A neutral vacant yttrium site in YIn$_{3}$N$_{4}$ in Pm$\bar{3}$m, cubic (32-atom supercell) was studied in r2SCAN, where its electronic density of states near the Fermi level (within about 0.4 eV) equals 0.561 states/eV per atom.